First-principles data

According to PBE, orthorhombic Si2N2O in Imm2, orthorhombic (remark: doubtful) has an orientationally averaged effective hole mass (harmonic average) of 2.166 mₑ.

At the optB88-vdW level, 1T-SnSSe shows an average volume per atom of 25.5 A^3/atom.